DFT results

According to r²SCAN, a (100) film of LuFe4Ge2 (about 10 Å thick, with Pb for the outermost Ge) has a net magnetization of 1.2 μB/atom.
According to PET-OMat-S (machine-learned potential), Au₃Ag₃Ga in #176 (remark: without LO-TO splitting) has a top zone-centre optical mode of 149 cm^-1.
According to GGA-PBEsol, a neutral N vacancy (site 1 of 6) in HfZr4NbN6 in P3m1 (36-atom cell, from the pure elements) has an E_f of 3.4 eV.
At the r²SCAN level, InMnVF₆ (112̄0) in #149 (d_slab = 5.5 Å) shows an E_vac − E_CBM of 3.4 eV.
At the SG4 level, PdTl₂ (101) in #140 (d_slab = 4.4 Å) (remark: doubtful: it includes the strain energy of another functional's geometry) shows a surface energy σ of 0.7 J/m^2.
At the r²SCAN level, Ag₁₄MnAu in #2 shows a calculated bandgap of 0.0 eV.
According to r²SCAN, the point defect Ni_Zr⁰ in Zr₂NiAsP in #194 (cell size N_atoms = 30) has an average outward relaxation of the first-neighbor shell around the defect of -0.057 Å and a greatest distance moved by any host atom of 0.141 Å.
At the GGA-PBEsol level, the point defect v_Pd⁰ (site 2 of 3) in ordered LaPd₂In₀.₅Al₁.₅ in #21 (cell size N_atoms = 30) shows a D(E) averaged from about 0.4 eV below to about 0.4 eV above EF of 0.626 states/eV per atom.
At the r²SCAN level, the point defect v_In⁰ (site 3 of 5) in In₁₂GaSn₃ in #123 (cell size N_atoms = 32) shows a D(E) averaged from about 0.4 eV below to about 0.4 eV above EF of 0.471 states/eV per atom.
At the GGA-PBEsol level, a (010) surface slab of Ag₂PdF₄ (thickness ≈ 9 Å, indices referred to the ordered cell, Cl substituted for the outermost F) shows an ionization potential of 5.8 eV.
At the vdW-DF3-opt2 level, the point defect Pd_Au⁰ in Pd₇Au₂ in #162 (Au-rich environment, 27 atoms per supercell) (remark: doubtful: it includes the strain energy of another functional's geometry) shows an E_f of 0.1 eV.
At the GGA-PBEsol level, Rh₈Cu in #139 (remark: without LO-TO splitting) shows a top zone-centre optical mode of 229 cm^-1.
According to HISS, MgLa₂Y (100) in #12 (d_slab = 10.5 Å) has a calculated bandgap of 0.0 eV.
According to HSE, AgBi₂Se₃Cl (010) in #11 (d_slab = 6.1 Å) (remark: doubtful: it includes the strain energy of another functional's geometry) has a surface energy σ of 0.4 J/m^2.
At the r²SCAN level, Au₂Zn₂In (100) in #127 (d_slab = 11.7 Å) shows a nearest-neighbor distance averaged over all atoms of 2.697 Å, a film thickness (nucleus to nucleus) of 10.06 Å and a shortest interatomic distance of 2.640 Å.
At the HISS level, the point defect Zr_Hf⁰ (next to 6 Se) in ordered Hf₀.₅Zr₀.₅S₀.₇₅Se₁.₂₅ in #1 (cell size N_atoms = 24) shows a calculated widest DOS gap near the Fermi level EF of 1.254 eV and a calculated energy gap between occupied and unoccupied states of 1.254 eV.
At the PBEsol+DMFT level, Pt₂NiCuAl₄ in #99 shows a calculated bandgap of 0.0 eV.
At the PET-OMAD-S (machine-learned potential) level, In2PAs in Pca21 (remark: without LO-TO splitting) shows a top zone-centre optical mode of 320 cm^-1.
At the rVV10 level, an isolated sheet of GaS₂ in #2 (2 layers thick) shows an electron effective mass m* of 0.37 m_e.
At the PET-OMat-S (machine-learned potential) level, the point defect In_Si in Hf₃Ni₄Ge₂Si₂ in #12 (1-in-6 replacement) shows a substitution energy of 2.1 eV.
At the GGA-PBEsol level, the (001) surface of Pd2Au4In3 in C2/c (5.1 Å film) shows a WF of 4.6 eV.
According to vdW-DF-cx, anti-CdI2-type Ti2O in P-3m1 has a D(E) averaged from about 0.4 eV below to about 0.4 eV above EF of 0.416 states/eV per atom.
At the PET-OMAD-S (machine-learned potential) level, the point defect Snᵢ⁰ in TiSn₂TaSe₈ in #12 (24-atom cell, μi = μi(pure element)) (remark: doubtful: it includes the strain energy of another functional's geometry) shows an E_f of 0.2 eV.
At the HSE level, ordered Ge₀.₅Si₀.₅O₂ in #47 shows a calculated widest DOS gap near the Fermi level EF of 5.215 eV and a calculated energy gap between occupied and unoccupied states of 5.215 eV.
According to r²SCAN, the point defect Zn_Mo in AlB2-type molybdenum diboride (1-in-8 replacement) has a lattice constant a of 3.019 Å, a lattice constant c of 3.323 Å, a doped-site bond distance d_avg, averaged over the 12 nearest neighbours of 2.404 Å and a relative change in volume per atom of 0.126 %.
According to HSE, Sc₂SnN (112̄0) in #166 (d_slab = 9.8 Å) (remark: doubtful: it includes the strain energy of another functional's geometry) has a surface energy σ of 1.5 J/m^2.
At the GGA-PBEsol level, Mg₈Bi (100) in #139 (d_slab = 14.6 Å) shows a D(E) averaged from about 0.2 eV below to about 0.2 eV above EF of 0.410 states/eV per atom.
At the r²SCAN level, the (0001) surface of Nb3Se4 in P63/m (8.6 Å film) shows a WF of 4.3 eV.
According to PET-OMAD-S (machine-learned potential), the point defect Ta_Mo⁰ in TaMoS₄ in #187 (24-atom cell, μi = μi(pure element)) (remark: doubtful: it includes the strain energy of another functional's geometry) has an E_f of -0.8 eV.
According to HSE, NaVO2F2 in P21 has a calculated widest DOS gap near the Fermi level EF of 4.071 eV and a calculated energy gap between occupied and unoccupied states of 4.071 eV.
At the r²SCAN level, the point defect Va_Ti⁰ in Ti₂VSi₆ in #21 (cell size N_atoms = 36) shows an average outward relaxation of the first-neighbor shell around the defect of -0.032 Å and a greatest distance moved by any host atom of 0.114 Å.
At the LDA level, the point defect As_Te in Hg₃Te₂Cl₂ in #199 (1-in-8 replacement) (remark: doubtful: it includes the strain energy of another functional's geometry) shows a substitution energy of 1.2 eV.